As measured, AlN (F-43m) has a band gap of 5.34 eV (zinc blende, indirect). When AlN (F4̄3m) is calculated with GW (G₀W₀@PBE), the computed band gap is 4.53 eV.